DFT results

crystal & system & method & remark & local magnetic moment on the Pd atom in charge state +2, within its PAW sphere [Bohr magnetons] & local magnetic moment on the Pd atom in charge state +1, within its PAW sphere [Bohr magnetons] \\
\hline
ferroelectric lithium tantalate & interstitial palladium atom & r²SCAN & the spin is unsure; a lower state may be missing; the guest may have taken a host atom's site & 1.33 & 0.78 \\